DFT results

r2SCAN+rVV10 gives the (0001) surface of Bi3TeSe2 [P-3m1] a γ$_{surf}$ of 0.15 J/m².

r2SCAN+rVV10 gives ClHOSn [P-1] a heat of formation of -1.22 eV/atom.